Simulation summary

r2SCAN+rVV10 run on NH-terminated TiN(111) with NH at every N site of the next layer, reaction N-H* + GaMe3 → N-GaMe2* + CH4 (first ligand exchange), 0.93 nm² cell finished: Ga–N distance for the bond formed in the reaction, in the product = 2.19 Å
r2SCAN+rVV10 run on clean (10-10)-oriented GaN with a lone aluminum atom in the closest of the like top-layer sites not bonded to the reaction site, reaction Ga(CH3)3(g) → Ga(CH3)2* + CH3* (dissociative adsorption; Ga(CH3)2 goes to the N atom and CH3 to the Ga atom) at two bonded surface atoms (bare Ga and bare N), 1.32 nm² cell finished: Ga–N distance for the bond formed in the reaction, in the product = 1.91 Å, C–Ga distance for the bond formed in the reaction, in the product = 1.97 Å